Calculated properties

We ran HSE on H2Ba2SOI2 (Cm, #8) and found that its computed E_gap is 4.3 eV.
When HfZr2Pb3O9 (P3m1, #156) is calculated with GGA-PBEsol, the effective mass of electrons is 0.35 m₀.
When Sn2TiSe4Te2 (C2/m) (at 3 GPa) is calculated with HISS, the near-Fermi-level density of states (DOS, window half-width ≈ 0.2 eV) is 0.254 states/eV per atom.
When TiSrSb (I4/mmm, #139) is calculated with MACE-MPA-0 (machine-learned potential), the lowest zone-center optical phonon frequency (negative if imaginary) is 72.64 1/cm.
When Ti2TaGe3 (Pmmm) is calculated with MACE-MPA-0 (machine-learned potential), the average volume per atom is 16 Å^3/atom.
We ran r²SCAN on Al2Ca2S5 (Ima2, #46) and found that its ΔE_f is -1.7 eV atom⁻¹.
When TiMoSiGe3 (C2, #5) is calculated with rev-vdW-DF2, the near-Fermi-level density of states (DOS, window half-width ≈ 0.2 eV) is 0.440 states/eV per atom.
When SnHfS2Se2 (Cm, #8) (uniaxial [001] strain of -4.5%) is calculated with HSE06+D3(BJ), the average volume per atom is 23 Å^3/atom.